Relaxed structures from a DFT study of the reaction N-H* + SiH3(NiPr2) → N-SiH3* + HNiPr2 (first ligand exchange) on amorphous Si3N4 with 4.3 NH2 and 4.3 NH per nm²

They can include metastable forms, forms that only their symmetry keeps from distorting, and reference structures, such as a clean host or a free molecule. Many lattices were held, and may come from another functional. Learned potentials proposed many of the starting structures, and made any amorphous part.

A slab (6 C, 45 H, 47 N and 32 Si atoms), relaxed in r2SCAN+rVV10 with the first 39 atoms held:
130
Lattice="10.7284 0 0 0.5929 10.8538 0 0 0 27.5" pbc="T T F"
H 2.188 4.547 6
H 5.754 2.33 6.18
H 10.494 4.261 6.169
H 3.997 7.335 6.398
H 6.981 8.052 6.417
H 3.483 2.948 6.589
H 6.258 10.457 6.727
H 5.228 4.859 6.786
Si 1.007 4.577 6.898
H 1.956 8.568 7.009
H 10.335 1.802 7.178
N 3.734 6.919 7.282
Si 5.192 1.868 7.478
N 3.711 2.662 7.536
N 8.811 6.255 7.483
H 2.967 10.382 7.474
N 5.474 0.144 7.553
H 8.732 0.884 7.605
H 11.187 8.916 7.608
N 0.959 6.191 7.706
Si 7.428 7.49 7.714
N 8.138 0.096 7.828
Si 4.791 5.75 7.882
Si 2.231 7.385 7.867
N 10.335 8.554 8.019
N 1.193 3.546 8.275
Si 10.277 6.88 8.401
N 3.258 10.443 8.433
Si 10.619 2.415 8.501
N 6.178 6.616 8.522
Si 6.697 0.455 8.707
N 6.376 2.136 8.839
Si 2.889 3.427 8.774
Si 9.291 9.658 8.783
Si 8.696 4.95 8.914
N 7.897 8.588 8.904
N 9.094 3.269 8.985
N 3.942 4.813 9.137
N 2.371 7.853 9.543
Si 2.26 0.794 9.617
N 0.538 1.139 9.564
Si 3.485 9.26 9.629
Si 7.495 3.03 9.838
N 9.801 5.961 9.786
N 7.273 4.741 9.89
N 3.079 2.258 9.994
N 4.979 8.625 9.997
Si 6.638 8.917 10.039
Si 6.424 6.2 10.217
N 7.1 10.531 10.343
N 9.643 10.521 10.314
Si 3.917 5.098 10.822
N 3.424 10.557 10.81
Si 10.523 0.268 10.897
Si 1.961 7.068 11.098
N 7.034 7.592 11.101
N 5.012 6.284 11.249
N 2.29 5.345 11.259
Si 10.036 5.742 11.448
N 7.786 2.458 11.457
Si 8.422 10.34 11.51
Si 3.653 2.448 11.617
N 4.634 3.792 11.591
Si 4.7 7.944 11.614
N 0.964 9.68 11.601
N 10.526 4.11 11.826
N 11.107 7.054 11.752
N 3.033 7.992 12.139
N 4.738 1.268 12.238
N 10.477 1.352 12.275
Si 9.431 2.773 12.277
Si 4.375 10.706 12.265
Si 1.466 4.261 12.387
Si 10.634 8.575 12.413
N 8.958 8.865 12.373
Si 6.445 1.775 12.543
H 5.085 4.024 12.471
N 8.724 6.024 12.511
Si 7.919 7.511 12.544
N 2.222 2.695 12.572
N 5.255 9.277 12.591
Si 2.141 9.366 12.83
N 7.381 0.389 12.898
Si 1.268 1.404 13.225
H 8.594 5.33 13.241
N 2.937 10.832 13.32
H 5.793 9.124 13.44
H 7.854 10.671 13.723
N 6.196 2.862 13.837
N 8.999 3.2 13.91
N 1.611 4.988 13.941
N 0.856 8.805 13.863
H 1.281 5.94 14.038
N 7.037 7.653 14.036
H 6.912 3.488 14.173
H 6.368 6.921 14.25
H 8.557 2.44 14.419
H 5.351 2.834 14.383
H 9.849 3.426 14.422
H 0.951 8.162 14.639
H 1.325 4.426 14.733
N 0.8 1.871 14.829
H 7.633 7.791 14.845
H 10.774 1.316 15.221
H 3.14 7.998 15.326
H 1.575 1.849 15.484
H 4.219 9.322 15.77
H 1.955 10.103 15.959
H 10.363 10.402 16.024
C 3.465 8.632 16.157
H 2.054 6.114 16.345
H 9.375 8.204 16.298
H 0.329 6.011 16.731
C 2.307 9.432 16.75
H 3.95 7.993 16.903
Si 10.287 9.218 16.908
N 1.148 8.591 17.113
C 1.331 6.121 17.163
H 3.026 0.071 17.634
H 1.521 5.247 17.794
C 2.78 10.285 17.927
C 1.415 7.418 17.967
H 9.614 9.644 18.168
H 1.377 0.068 18.296
H 2.44 7.521 18.341
H 3.119 9.657 18.758
H 10.182 7.212 18.898
C 0.501 7.359 19.187
H 0.778 6.517 19.827
H 0.562 8.278 19.774

A slab (6 C, 45 H, 47 N and 32 Si atoms), relaxed in r2SCAN+rVV10 with the first 39 atoms held:
130
Lattice="10.7284 0 0 0.5929 10.8538 0 0 0 27.5" pbc="T T F"
H 2.188 4.547 6
H 5.754 2.33 6.18
H 10.494 4.261 6.169
H 3.997 7.335 6.398
H 6.981 8.052 6.417
H 3.483 2.948 6.589
H 6.258 10.457 6.727
H 5.228 4.859 6.786
Si 1.007 4.577 6.898
H 1.956 8.568 7.009
H 10.335 1.802 7.178
N 3.734 6.919 7.282
Si 5.192 1.868 7.478
N 3.711 2.662 7.536
N 8.811 6.255 7.483
H 2.967 10.382 7.474
N 5.474 0.144 7.553
H 8.732 0.884 7.605
H 11.187 8.916 7.608
N 0.959 6.191 7.706
Si 7.428 7.49 7.714
N 8.138 0.096 7.828
Si 4.791 5.75 7.882
Si 2.231 7.385 7.867
N 10.335 8.554 8.019
N 1.193 3.546 8.275
Si 10.277 6.88 8.401
N 3.258 10.443 8.433
Si 10.619 2.415 8.501
N 6.178 6.616 8.522
Si 6.697 0.455 8.707
N 6.376 2.136 8.839
Si 2.889 3.427 8.774
Si 9.291 9.658 8.783
Si 8.696 4.95 8.914
N 7.897 8.588 8.904
N 9.094 3.269 8.985
N 3.942 4.813 9.137
N 2.371 7.853 9.543
Si 2.259 0.791 9.621
N 0.538 1.137 9.56
Si 3.491 9.257 9.626
Si 7.493 3.033 9.843
N 9.796 5.97 9.785
N 7.274 4.745 9.889
N 3.078 2.254 9.995
N 4.982 8.623 9.995
Si 6.638 8.919 10.039
Si 6.424 6.202 10.219
N 7.101 10.532 10.348
N 9.644 10.513 10.313
Si 3.929 5.083 10.826
N 3.413 10.546 10.819
Si 10.508 0.291 10.896
Si 1.984 7.04 11.086
N 7.018 7.6 11.12
N 5.012 6.277 11.247
N 2.301 5.327 11.265
Si 10.034 5.736 11.44
N 7.785 2.477 11.465
Si 8.421 10.316 11.512
Si 3.657 2.444 11.62
N 4.646 3.781 11.596
Si 4.723 7.939 11.619
N 0.946 9.708 11.636
N 0.401 7.039 11.742
N 10.528 4.115 11.803
N 3.036 7.986 12.122
N 4.743 1.262 12.236
N 10.472 1.372 12.262
Si 9.429 2.791 12.275
N 8.985 8.84 12.347
Si 4.383 10.704 12.275
Si 1.456 4.253 12.396
Si 10.64 8.552 12.357
Si 6.456 1.756 12.549
H 5.095 4.001 12.482
N 8.725 6.016 12.504
N 2.228 2.694 12.577
Si 7.926 7.505 12.561
N 5.233 9.267 12.612
Si 2.181 9.375 12.777
N 7.316 0.317 12.883
Si 1.258 1.412 13.236
H 8.613 5.332 13.248
N 2.926 10.829 13.321
H 5.865 9.154 13.4
H 7.736 0.061 13.77
N 6.22 2.848 13.838
N 9.032 3.228 13.91
N 0.935 8.625 13.88
N 1.53 4.921 13.975
N 7.092 7.69 14.055
H 6.963 3.442 14.179
H 0.958 5.709 14.249
H 1.254 7.71 14.208
H 9.886 3.497 14.396
H 6.485 6.95 14.386
H 8.633 2.471 14.46
H 5.471 2.695 14.496
H 10.211 10.389 14.569
H 1.541 4.24 14.724
N 0.787 1.839 14.834
H 7.675 8.023 14.817
H 10.74 1.271 15.169
H 3.196 6.597 15.228
H 1.541 1.713 15.502
Si 10.869 9.289 15.495
H 2.74 8.981 15.689
H 9.518 8.702 15.803
C 3.393 7.027 16.214
H 10.887 5.335 16.341
H 9.519 6.458 16.298
H 4.451 7.305 16.275
N 1.071 7.939 16.336
H 0.723 10.382 16.361
C 2.504 8.245 16.478
C 10.314 6.054 16.932
H 3.216 6.243 16.96
C 0.491 7.175 17.447
H 9.843 5.515 17.762
C 2.898 8.918 17.798
H 3.955 9.202 17.775
H 1.322 6.686 17.973
H 2.307 9.819 17.971
H 9.537 8.413 18.085
C 10.469 8.015 18.493
H 2.759 8.244 18.648
H 11.072 8.859 18.835
H 10.215 7.403 19.364

A slab (6 C, 45 H, 47 N and 32 Si atoms), relaxed in r2SCAN+rVV10 with the first 39 atoms held:
130
Lattice="10.7284 0 0 0.5929 10.8538 0 0 0 27.5" pbc="T T F"
H 2.188 4.547 6
H 5.754 2.33 6.18
H 10.494 4.261 6.169
H 3.997 7.335 6.398
H 6.981 8.052 6.417
H 3.483 2.948 6.589
H 6.258 10.457 6.727
H 5.228 4.859 6.786
Si 1.007 4.577 6.898
H 1.956 8.568 7.009
H 10.335 1.802 7.178
N 3.734 6.919 7.282
Si 5.192 1.868 7.478
N 3.711 2.662 7.536
N 8.811 6.255 7.483
H 2.967 10.382 7.474
N 5.474 0.144 7.553
H 8.732 0.884 7.605
H 11.187 8.916 7.608
N 0.959 6.191 7.706
Si 7.428 7.49 7.714
N 8.138 0.096 7.828
Si 4.791 5.75 7.882
Si 2.231 7.385 7.867
N 10.335 8.554 8.019
N 1.193 3.546 8.275
Si 10.277 6.88 8.401
N 3.258 10.443 8.433
Si 10.619 2.415 8.501
N 6.178 6.616 8.522
Si 6.697 0.455 8.707
N 6.376 2.136 8.839
Si 2.889 3.427 8.774
Si 9.291 9.658 8.783
Si 8.696 4.95 8.914
N 7.897 8.588 8.904
N 9.094 3.269 8.985
N 3.942 4.813 9.137
N 2.371 7.853 9.543
Si 2.258 0.79 9.621
N 0.537 1.136 9.56
Si 3.491 9.258 9.626
Si 7.493 3.033 9.842
N 9.795 5.971 9.785
N 7.274 4.745 9.888
N 3.077 2.255 9.995
N 4.981 8.622 9.996
Si 6.638 8.918 10.04
Si 6.425 6.202 10.219
N 7.102 10.531 10.348
N 9.645 10.51 10.314
Si 3.929 5.083 10.826
N 3.412 10.546 10.819
Si 10.509 0.29 10.897
Si 1.984 7.04 11.086
N 7.021 7.599 11.118
N 5.012 6.278 11.247
N 2.3 5.327 11.262
Si 10.032 5.736 11.44
N 7.785 2.477 11.463
Si 8.422 10.315 11.512
Si 3.658 2.444 11.619
N 4.647 3.781 11.595
Si 4.72 7.939 11.619
N 0.946 9.707 11.643
N 0.401 7.037 11.743
N 10.527 4.115 11.801
N 3.034 7.985 12.126
N 4.743 1.262 12.235
N 10.475 1.374 12.259
Si 9.43 2.79 12.274
N 8.986 8.838 12.347
Si 4.382 10.704 12.274
Si 1.455 4.252 12.392
Si 10.64 8.55 12.359
Si 6.456 1.755 12.546
H 5.096 4 12.482
N 8.723 6.014 12.504
N 2.23 2.695 12.577
Si 7.926 7.504 12.561
N 5.234 9.268 12.608
Si 2.18 9.375 12.784
N 7.316 0.316 12.882
Si 1.259 1.413 13.237
H 8.618 5.334 13.253
N 2.927 10.83 13.322
H 5.865 9.152 13.398
H 7.739 0.065 13.769
N 6.222 2.85 13.834
N 9.033 3.224 13.91
N 0.936 8.621 13.89
N 1.524 4.928 13.967
N 7.09 7.695 14.052
H 6.97 3.438 14.173
H 0.944 5.711 14.237
H 1.247 7.702 14.212
H 9.889 3.49 14.394
H 6.493 6.953 14.396
H 8.639 2.464 14.458
H 5.483 2.687 14.501
H 10.248 10.425 14.523
H 1.557 4.259 14.726
N 0.79 1.847 14.834
H 7.668 8.054 14.806
H 10.762 1.26 15.182
H 3.035 6.503 15.357
H 1.554 1.755 15.496
Si 10.803 9.284 15.466
H 9.4 8.78 15.687
H 2.611 8.859 15.935
H 9.216 6.516 16.01
H 10.533 5.336 16.057
N 0.845 7.866 16.349
C 3.127 6.846 16.391
H 0.702 10.333 16.357
H 4.182 7.058 16.6
C 2.27 8.088 16.647
C 9.945 6.028 16.665
H 2.824 6.02 17.044
C 10.849 7.062 17.34
H 9.392 5.441 17.406
H 0.872 6.492 17.904
H 9.188 8.362 17.901
C 2.554 8.653 18.043
H 3.618 8.889 18.148
H 1.982 9.566 18.22
C 10.042 7.867 18.371
H 2.301 7.93 18.825
H 10.655 8.635 18.845
H 9.655 7.208 19.154

A slab (6 C, 45 H, 47 N and 32 Si atoms), relaxed in r2SCAN+rVV10 with the first 39 atoms held:
130
Lattice="10.7284 0 0 0.5929 10.8538 0 0 0 27.5" pbc="T T F"
H 2.188 4.547 6
H 5.754 2.33 6.18
H 10.494 4.261 6.169
H 3.997 7.335 6.398
H 6.981 8.052 6.417
H 3.483 2.948 6.589
H 6.258 10.457 6.727
H 5.228 4.859 6.786
Si 1.007 4.577 6.898
H 1.956 8.568 7.009
H 10.335 1.802 7.178
N 3.734 6.919 7.282
Si 5.192 1.868 7.478
N 3.711 2.662 7.536
N 8.811 6.255 7.483
H 2.967 10.382 7.474
N 5.474 0.144 7.553
H 8.732 0.884 7.605
H 11.187 8.916 7.608
N 0.959 6.191 7.706
Si 7.428 7.49 7.714
N 8.138 0.096 7.828
Si 4.791 5.75 7.882
Si 2.231 7.385 7.867
N 10.335 8.554 8.019
N 1.193 3.546 8.275
Si 10.277 6.88 8.401
N 3.258 10.443 8.433
Si 10.619 2.415 8.501
N 6.178 6.616 8.522
Si 6.697 0.455 8.707
N 6.376 2.136 8.839
Si 2.889 3.427 8.774
Si 9.291 9.658 8.783
Si 8.696 4.95 8.914
N 7.897 8.588 8.904
N 9.094 3.269 8.985
N 3.942 4.813 9.137
N 2.371 7.853 9.543
Si 2.264 0.795 9.617
N 0.542 1.141 9.56
Si 3.486 9.26 9.63
Si 7.494 3.03 9.837
N 9.8 5.962 9.786
N 7.274 4.742 9.894
N 3.075 2.263 10
N 4.98 8.623 10
Si 6.638 8.917 10.04
Si 6.425 6.202 10.218
N 7.1 10.532 10.344
N 9.643 10.526 10.312
Si 3.921 5.095 10.825
N 3.43 10.559 10.809
Si 10.528 0.264 10.887
Si 1.966 7.064 11.095
N 7.039 7.593 11.103
N 2.294 5.342 11.268
N 5.014 6.283 11.251
Si 10.035 5.74 11.446
N 7.781 2.455 11.457
Si 8.424 10.346 11.507
Si 3.648 2.448 11.626
N 4.631 3.79 11.601
Si 4.698 7.943 11.618
N 0.981 9.668 11.566
N 11.11 7.055 11.742
N 10.52 4.104 11.812
N 3.03 7.991 12.138
N 4.732 1.266 12.247
N 10.474 1.344 12.268
Si 9.427 2.768 12.271
Si 4.373 10.702 12.269
Si 1.454 4.26 12.386
Si 10.641 8.579 12.383
N 8.971 8.871 12.366
Si 6.443 1.77 12.546
H 5.089 4.017 12.48
N 8.733 6.03 12.517
Si 7.93 7.518 12.544
N 2.217 2.698 12.587
N 5.25 9.273 12.597
Si 2.14 9.363 12.824
N 7.378 0.384 12.897
Si 1.259 1.399 13.229
H 8.591 5.332 13.241
N 2.925 10.826 13.316
H 5.803 9.129 13.437
H 7.876 10.676 13.733
N 6.192 2.855 13.839
N 8.998 3.203 13.901
N 1.522 4.999 13.947
N 0.864 8.764 13.858
H 1.111 5.926 14.015
N 7.065 7.687 14.036
H 6.901 3.485 14.181
H 6.391 6.966 14.268
H 8.546 2.455 14.418
H 5.377 2.776 14.426
H 9.838 3.446 14.42
H 1.19 4.408 14.702
N 0.771 1.823 14.834
H 7.665 7.834 14.84
H 4.488 4.892 15.003
H 4.254 7.303 15.138
H 10.68 1.33 15.171
H 1.511 1.692 15.516
Si 11.137 8.963 15.486
H 10.026 9.969 15.594
H 6.022 5.518 15.652
H 2.433 6.019 15.652
C 4.949 5.404 15.853
C 4.245 6.747 16.088
H 10.58 7.71 16.068
H 1.528 9.457 16.319
N 2.823 6.575 16.409
H 4.865 4.758 16.733
H 5.989 7.796 16.808
H 1.807 4.058 16.853
H 0.559 5.313 17.001
C 4.963 7.595 17.126
H 4.452 8.552 17.262
C 1.437 4.87 17.486
C 2.506 5.935 17.696
H 3.397 5.434 18.108
H 5.013 7.09 18.096
H 1.112 4.441 18.437
H 1.104 7.429 18.373
C 2.034 6.967 18.716
H 2.77 7.762 18.848
H 1.852 6.5 19.69

A slab (6 C, 45 H, 47 N and 32 Si atoms), relaxed in r2SCAN+rVV10 with the first 39 atoms held:
130
Lattice="10.7284 0 0 0.5929 10.8538 0 0 0 27.5" pbc="T T F"
H 2.188 4.547 6
H 5.754 2.33 6.18
H 10.494 4.261 6.169
H 3.997 7.335 6.398
H 6.981 8.052 6.417
H 3.483 2.948 6.589
H 6.258 10.457 6.727
H 5.228 4.859 6.786
Si 1.007 4.577 6.898
H 1.956 8.568 7.009
H 10.335 1.802 7.178
N 3.734 6.919 7.282
Si 5.192 1.868 7.478
N 3.711 2.662 7.536
N 8.811 6.255 7.483
H 2.967 10.382 7.474
N 5.474 0.144 7.553
H 8.732 0.884 7.605
H 11.187 8.916 7.608
N 0.959 6.191 7.706
Si 7.428 7.49 7.714
N 8.138 0.096 7.828
Si 4.791 5.75 7.882
Si 2.231 7.385 7.867
N 10.335 8.554 8.019
N 1.193 3.546 8.275
Si 10.277 6.88 8.401
N 3.258 10.443 8.433
Si 10.619 2.415 8.501
N 6.178 6.616 8.522
Si 6.697 0.455 8.707
N 6.376 2.136 8.839
Si 2.889 3.427 8.774
Si 9.291 9.658 8.783
Si 8.696 4.95 8.914
N 7.897 8.588 8.904
N 9.094 3.269 8.985
N 3.942 4.813 9.137
N 2.371 7.853 9.543
Si 2.262 0.794 9.617
N 0.54 1.14 9.562
Si 3.486 9.26 9.629
Si 7.495 3.03 9.838
N 9.802 5.961 9.787
N 7.274 4.741 9.892
N 3.077 2.26 9.997
N 4.979 8.623 9.996
Si 6.638 8.916 10.039
Si 6.423 6.199 10.216
N 7.098 10.531 10.343
N 9.64 10.527 10.312
Si 3.917 5.098 10.822
N 3.428 10.558 10.809
Si 10.523 0.269 10.892
Si 1.961 7.069 11.098
N 7.034 7.589 11.101
N 2.29 5.345 11.26
N 5.012 6.282 11.25
Si 10.039 5.744 11.45
N 7.785 2.461 11.459
Si 8.422 10.342 11.507
Si 3.651 2.447 11.621
N 4.629 3.792 11.597
Si 4.699 7.943 11.613
N 0.969 9.68 11.587
N 10.528 4.112 11.829
N 11.108 7.057 11.754
N 3.032 7.993 12.138
N 4.739 1.268 12.242
N 10.476 1.352 12.27
Si 9.432 2.773 12.275
Si 4.378 10.704 12.264
Si 1.468 4.26 12.387
Si 10.635 8.583 12.409
N 8.958 8.866 12.364
Si 6.446 1.775 12.545
H 5.078 4.026 12.478
N 8.731 6.027 12.518
Si 7.922 7.512 12.543
N 2.22 2.692 12.578
N 5.258 9.274 12.589
Si 2.139 9.369 12.826
N 7.382 0.39 12.897
Si 1.266 1.396 13.224
H 8.581 5.321 13.232
N 2.941 10.83 13.317
H 5.794 9.12 13.438
H 7.864 10.673 13.725
N 6.193 2.857 13.844
N 9.004 3.201 13.91
N 1.616 4.981 13.947
N 0.851 8.824 13.856
N 7.047 7.656 14.04
H 1.266 5.925 14.051
H 6.908 3.478 14.192
H 6.397 6.911 14.27
H 8.559 2.443 14.419
H 5.356 2.803 14.402
H 9.853 3.43 14.422
H 1.331 4.401 14.727
H 0.927 8.202 14.655
N 0.783 1.825 14.835
H 7.646 7.82 14.842
H 3.167 7.316 15.035
H 10.734 1.268 15.176
H 1.544 1.715 15.499
H 10.202 6.149 15.664
H 4.403 8.35 15.762
C 3.527 7.732 15.981
H 2.303 9.461 16.018
H 9.396 8.645 16.101
H 1.849 5.994 16.419
H 3.858 6.903 16.616
C 10.472 5.912 16.697
C 2.478 8.596 16.673
H 10.478 4.823 16.805
N 1.16 7.921 16.785
H 10.945 10.328 16.872
C 1.112 6.478 17.07
Si 10.507 8.924 17.051
H 9.684 6.294 17.356
H 3.895 9.762 17.821
C 3.01 9.142 18
H 9.921 8.791 18.416
C 1.452 6.122 18.519
H 2.261 9.764 18.498
H 1.345 5.045 18.683
H 3.296 8.342 18.686
H 2.478 6.395 18.769
H 0.782 6.641 19.211

A slab (6 C, 45 H, 47 N and 32 Si atoms), relaxed in r2SCAN+rVV10 with the first 39 atoms held:
130
Lattice="10.7284 0 0 0.5929 10.8538 0 0 0 27.5" pbc="T T F"
H 2.188 4.547 6
H 5.754 2.33 6.18
H 10.494 4.261 6.169
H 3.997 7.335 6.398
H 6.981 8.052 6.417
H 3.483 2.948 6.589
H 6.258 10.457 6.727
H 5.228 4.859 6.786
Si 1.007 4.577 6.898
H 1.956 8.568 7.009
H 10.335 1.802 7.178
N 3.734 6.919 7.282
Si 5.192 1.868 7.478
N 3.711 2.662 7.536
N 8.811 6.255 7.483
H 2.967 10.382 7.474
N 5.474 0.144 7.553
H 8.732 0.884 7.605
H 11.187 8.916 7.608
N 0.959 6.191 7.706
Si 7.428 7.49 7.714
N 8.138 0.096 7.828
Si 4.791 5.75 7.882
Si 2.231 7.385 7.867
N 10.335 8.554 8.019
N 1.193 3.546 8.275
Si 10.277 6.88 8.401
N 3.258 10.443 8.433
Si 10.619 2.415 8.501
N 6.178 6.616 8.522
Si 6.697 0.455 8.707
N 6.376 2.136 8.839
Si 2.889 3.427 8.774
Si 9.291 9.658 8.783
Si 8.696 4.95 8.914
N 7.897 8.588 8.904
N 9.094 3.269 8.985
N 3.942 4.813 9.137
N 2.371 7.853 9.543
Si 2.262 0.795 9.617
N 0.54 1.136 9.558
Si 3.484 9.262 9.631
Si 7.497 3.028 9.839
N 9.795 5.968 9.783
N 7.275 4.741 9.896
N 3.08 2.26 9.997
N 4.979 8.626 9.997
Si 6.637 8.919 10.038
Si 6.423 6.2 10.215
N 7.103 10.532 10.345
N 9.648 10.518 10.316
Si 3.923 5.09 10.825
N 3.423 10.56 10.813
Si 10.53 0.265 10.899
Si 1.963 7.062 11.099
N 7.032 7.591 11.099
N 5.013 6.281 11.25
N 2.297 5.336 11.274
Si 10.029 5.747 11.438
N 7.792 2.458 11.459
Si 8.428 10.334 11.51
Si 3.652 2.446 11.624
N 4.636 3.787 11.603
Si 4.7 7.943 11.611
N 0.965 9.675 11.607
N 10.51 4.114 11.79
N 11.107 7.046 11.752
N 3.034 7.984 12.139
N 4.737 1.267 12.253
N 10.496 1.356 12.265
Si 9.445 2.758 12.273
Si 4.372 10.703 12.272
Si 1.431 4.235 12.358
Si 10.638 8.569 12.421
N 8.96 8.857 12.373
Si 6.456 1.769 12.546
H 5.112 4.001 12.477
N 8.737 6.033 12.523
Si 7.914 7.512 12.542
N 2.215 2.697 12.573
N 5.255 9.273 12.591
Si 2.138 9.353 12.84
N 7.388 0.381 12.897
H 8.506 5.302 13.186
Si 1.277 1.387 13.265
N 2.936 10.813 13.33
H 5.776 9.12 13.45
H 7.915 10.685 13.742
N 6.229 2.895 13.821
N 9.086 3.192 13.925
N 0.864 8.775 13.867
N 1.337 4.85 13.989
N 7.014 7.625 14.026
H 1.035 5.818 14.057
H 7.067 3.32 14.206
H 6.333 6.89 14.192
H 9.851 3.756 14.293
H 8.989 2.385 14.535
H 5.524 2.681 14.512
H 2.209 4.758 14.5
H 0.973 8.104 14.621
H 7.601 7.702 14.849
N 0.851 1.667 14.905
H 3.143 7.147 14.904
H 0.777 2.628 15.211
H 9.765 6.729 15.328
H 1.4 1.127 15.56
H 3.352 8.702 15.721
C 3.45 7.618 15.843
H 4.511 7.402 16.005
H 0.814 5.386 16.439
H 9.142 5.426 16.351
C 9.677 6.38 16.361
H 10.054 9.245 16.424
N 1.173 7.387 16.82
H 1.616 9.95 16.811
H 9.066 7.098 16.921
C 11.049 6.194 16.996
C 2.619 7.119 17.023
H 2.712 6.025 17.057
Si 0.566 8.977 17.181
C 3.171 7.667 18.34
H 3.184 8.761 18.335
H 10.308 4.844 18.526
C 10.918 5.75 18.453
H 4.202 7.331 18.491
H 10.979 9.188 18.627
H 1.166 5.528 18.891
H 10.444 6.531 19.056
H 2.574 7.34 19.194

A slab (6 C, 45 H, 47 N and 32 Si atoms), relaxed in r2SCAN+rVV10 with the first 39 atoms held:
130
Lattice="10.7284 0 0 0.5929 10.8538 0 0 0 27.5" pbc="T T F"
H 2.188 4.547 6
H 5.754 2.33 6.18
H 10.494 4.261 6.169
H 3.997 7.335 6.398
H 6.981 8.052 6.417
H 3.483 2.948 6.589
H 6.258 10.457 6.727
H 5.228 4.859 6.786
Si 1.007 4.577 6.898
H 1.956 8.568 7.009
H 10.335 1.802 7.178
N 3.734 6.919 7.282
Si 5.192 1.868 7.478
N 3.711 2.662 7.536
N 8.811 6.255 7.483
H 2.967 10.382 7.474
N 5.474 0.144 7.553
H 8.732 0.884 7.605
H 11.187 8.916 7.608
N 0.959 6.191 7.706
Si 7.428 7.49 7.714
N 8.138 0.096 7.828
Si 4.791 5.75 7.882
Si 2.231 7.385 7.867
N 10.335 8.554 8.019
N 1.193 3.546 8.275
Si 10.277 6.88 8.401
N 3.258 10.443 8.433
Si 10.619 2.415 8.501
N 6.178 6.616 8.522
Si 6.697 0.455 8.707
N 6.376 2.136 8.839
Si 2.889 3.427 8.774
Si 9.291 9.658 8.783
Si 8.696 4.95 8.914
N 7.897 8.588 8.904
N 9.094 3.269 8.985
N 3.942 4.813 9.137
N 2.371 7.853 9.543
Si 2.258 0.793 9.617
N 0.536 1.137 9.565
Si 3.484 9.261 9.629
Si 7.495 3.029 9.839
N 9.807 5.958 9.787
N 7.274 4.741 9.892
N 3.076 2.259 9.995
N 4.978 8.625 9.996
Si 6.637 8.916 10.036
Si 6.422 6.2 10.214
N 7.099 10.53 10.344
N 9.64 10.515 10.319
Si 3.917 5.099 10.822
N 3.421 10.557 10.81
Si 10.518 0.267 10.9
Si 1.962 7.07 11.1
N 7.037 7.588 11.089
N 2.291 5.347 11.261
N 5.012 6.284 11.25
Si 10.046 5.741 11.45
N 7.785 2.462 11.461
Si 8.419 10.331 11.514
Si 3.653 2.445 11.617
N 4.63 3.792 11.596
Si 4.698 7.946 11.612
N 0.959 9.684 11.616
N 10.534 4.11 11.832
N 11.11 7.057 11.759
N 3.032 7.994 12.142
N 4.739 1.267 12.237
N 10.474 1.354 12.273
Si 9.431 2.775 12.277
Si 4.375 10.704 12.263
Si 1.474 4.257 12.39
Si 10.631 8.575 12.425
N 8.952 8.854 12.381
Si 6.446 1.77 12.547
H 5.075 4.032 12.475
N 8.743 6.026 12.516
Si 7.908 7.497 12.537
N 2.223 2.687 12.574
N 5.262 9.277 12.586
Si 2.141 9.367 12.839
N 7.381 0.386 12.899
Si 1.266 1.397 13.223
H 8.545 5.293 13.192
N 2.941 10.83 13.319
H 5.771 9.122 13.452
H 7.861 10.675 13.73
N 6.188 2.833 13.862
N 8.992 3.214 13.906
N 1.644 4.979 13.945
N 0.858 8.81 13.88
H 1.34 5.94 14.03
H 6.211 6.892 14.041
N 6.968 7.568 13.99
H 6.868 3.506 14.181
H 8.523 2.471 14.415
H 5.31 2.84 14.356
H 9.839 3.43 14.426
H 0.97 8.122 14.612
H 1.336 4.429 14.737
N 0.777 1.838 14.828
H 7.506 7.479 14.852
H 9.767 6.446 15.11
H 10.725 1.285 15.168
H 1.535 1.737 15.496
H 7.382 5.257 15.853
H 7.865 9.955 15.932
C 10.145 6.49 16.136
H 0.508 6.565 16.102
H 5.881 6.074 16.336
H 9.794 8.578 16.316
H 9.913 5.537 16.622
C 6.762 5.54 16.708
H 5.808 8.867 16.654
C 9.57 7.677 16.904
N 8.097 7.613 17.001
Si 7.234 9.11 16.976
H 6.417 4.625 17.201
C 7.55 6.416 17.679
H 8.408 5.832 18.03
H 0.595 7.967 18.152
C 10.245 7.831 18.269
H 7.276 9.885 18.252
H 5.815 7.318 18.638
H 9.847 8.698 18.804
C 6.718 6.761 18.911
H 10.089 6.945 18.893
H 6.393 5.849 19.42
H 7.292 7.365 19.618
